{"formula": "BaF6Te", "sg": "No. 225", "xc": "SevenNet-0 (machine-learned potential)", "Voigt–Reuss–Hill shear modulus [GPa]": 14.30, "E_Hill [GPa]": 38.44, "C11 [GPa]": 106.7, "C12 [GPa]": 8.52, "C44 [GPa]": 4.11, "Poisson's ratio (Voigt–Reuss–Hill average)": 0.345}